Calculated properties

Crystal; Space group; Method; Remark; Energy relative to the I-42d phase [meV atom⁻¹]
AgInS2; R-3m; LDA; -; -6.74
stishovite (SiO2); -; SevenNet-l3i5 (machine-learned potential); -; 199.5
orthorhombic ordered In0.5Al0.5N; Pna21; GGA-PBE; -; -17.80
orthorhombic LiAgF2; Pmn21; LDA; doubtful: it includes the strain energy of another functional's geometry; -20.96
CdSnAs2; R-3m; GGA-PBE; doubtful: it includes the strain energy of another functional's geometry; 142.0
AgGaS2; R3m; rSCAN; doubtful: it includes the strain energy of another functional's geometry; 165.9
tetragonal ZnGeAs2; P-4m2; GGA-PBE; -; 25.46
SnS2; Fd-3m; MACE-MPA-0+D3(BJ) (machine-learned potential); -; -125.9
CuInTe2; P4/mmm; GGA-PBE; doubtful: it includes the strain energy of another functional's geometry; 244.8
rhombohedral ZnSnAs2; R3m; WC; doubtful: it includes the strain energy of another functional's geometry; 32.45